{"compound": "Ag1 Ba1", "space_group": "Pnma, No. 62", "system": "(010) facet, t_film = 7.3 Å", "method": "SOGGA", "remark": "doubtful: it includes the strain energy of another functional's geometry", "surface energy per unit area [J/m²]": 0.55}
{"compound": "Ti3ZnN", "space_group": "R-3m", "method": "LDA", "mean density of states in a window of roughly ±0.4 eV centred on E_F [states/eV per atom]": 0.720}